Computed values

Formula; Space group; Case; Method; Remark; Result; expt.
orthorhombic Y4SO5; P21212; -; DFT (PBEsol); doubtful: the cell and its end members may not have kept one structure; alloy formation enthalpy from the Pbcn parent compounds Y2O3 and Y2S3 59.47 meV per atom; -
rhombohedral PbSnTe2; R-3m; (11-20) slab, 4.5 Å film; PET-OMat-S (machine-learned potential); -; surface formation energy 0.14 J/m2; -
α-quartz silica; P3221; (0001) slab, 16.3 Å film; DFT (LDA); -; electron affinity (EA) 4.93 eV; SiO2 (amorphous): electron affinity 0.9 eV (298 K)
monoclinic Y2TaNbO8; C2; nitrogen substituting for oxygen (site 2 of 4), 12.5% N; HSE06@PBE; -; "calculated widest DOS gap near the Fermi level E_F 2.799 eV; calculated E_gap (HOMO-LUMO) 1.682 eV; total spin moment m_s of the cell 1 μB; highest spin magnetic moment among all atomic sites 0.246 μB"; -
rhombohedral GeSb2Se2Te2; R3m; -; hybrid DFT (HSE06); -; calculated energy gap 0.47 eV; -
rutile chromium dioxide; P42/mnm; (001) slab, 5.8 Å film; WC; -; highest spin magnetic moment among all atomic sites 2.622 μB; -
monoclinic HfZr2GeO8; P2/m; -; SevenNet-l3i5 (machine-learned potential); -; V/N 12.3 Å³ per atom; -
monoclinic Mg2BrCl3; C2/m; -; PBE+D3(BJ); -; "lattice parameter along the a axis 12.09 Å; lattice parameter b 7.340 Å; lattice parameter c 8.645 Å; volumetric mass density 2.768 g/cm³; mean nearest-neighbour distance 2.533 Å; β angle of the conventional unit cell 132.7 degrees"; -